vdW-DF-cx predicts that a (110)-oriented surface of Fe2Hf3In [No. 123] (slab thickness = 12.9 Å) (remark: doubtful: it includes the strain energy of another functional's geometry) has a surface formation energy of 2.1 J/m².
PET-MAD-S 1.6 (machine-learned potential) predicts that the (100) surface of Pt2GeBi [Pbcm] (7.8 Å film) has a surface formation energy of 0.6 J/m².
r2SCAN+rVV10 predicts that a (10-10)-oriented surface of CoInSc3 [No. 194] (slab thickness = 11.8 Å) (remark: doubtful: it includes the strain energy of another functional's geometry) has a surface formation energy of 1.2 J/m².
r2SCAN+D3(BJ)-ATM gives a (010)-oriented surface of AsGeSbSr2 [No. 2] (slab thickness = 14.0 Å) a surface formation energy of 0.4 J/m².
MACE-MPA-0 (machine-learned potential) predicts that a (0001)-oriented surface of Ir3La8 [No. 148] (slab thickness = 8.1 Å) has a surface formation energy of 0.6 J/m².
vdW-DF-C09 gives a (10-10)-oriented surface of Co2Ga4IrNi [No. 166] (slab thickness = 3.6 Å) (remark: doubtful: it includes the strain energy of another functional's geometry) a surface formation energy of 2.2 J/m².
MS1 gives a (100)-oriented surface of CS5Ta4 [No. 12] (slab thickness = 21.9 Å) (remark: doubtful: it includes the strain energy of another functional's geometry) a surface formation energy of 0.2 J/m².
HSE12 predicts that a (010)-oriented surface of HgNaSe [No. 12] (slab thickness = 5.4 Å) (remark: doubtful: it includes the strain energy of another functional's geometry) has a surface formation energy of 0.2 J/m².
r2SCAN+SOC gives a (11-20)-oriented surface of Al2Ga3Y [No. 164] (slab thickness = 4.5 Å) (remark: doubtful: it includes the strain energy of another functional's geometry) a surface formation energy of 1.0 J/m².
HSEsol+SOC predicts that a (100)-oriented surface of O2Pb [No. 58] (slab thickness = 12.5 Å) (remark: doubtful: it includes the strain energy of another functional's geometry) has a surface formation energy of 1.0 J/m².
optB86b-vdW gives a (110)-oriented surface of NbW3 [No. 225] (slab thickness = 9.0 Å) (remark: doubtful: it includes the strain energy of another functional's geometry) a surface formation energy of 3.4 J/m².
HSE06 predicts that a (10-10)-oriented surface of MgPdY [No. 189] (slab thickness = 19.2 Å) (remark: doubtful: it includes the strain energy of another functional's geometry) has a surface formation energy of 1.2 J/m².
LDA gives the (110) surface of In2PBi [I-42d] (4.5 Å film) a surface formation energy of 0.5 J/m².
SevenNet-0 (machine-learned potential) predicts that a (010)-oriented surface of BiO8SbSc2 [No. 65] (slab thickness = 10.4 Å) has a surface formation energy of 0.5 J/m².
r2SCAN+SOC gives the (010) surface of Mg4La2PtCu [Amm2] (6.5 Å film) a surface formation energy of 1.0 J/m².
MEAM (force field) gives a (111)-oriented surface of CoPt3 [No. 221] (slab thickness = 8.8 Å) a surface formation energy of 1.9 J/m².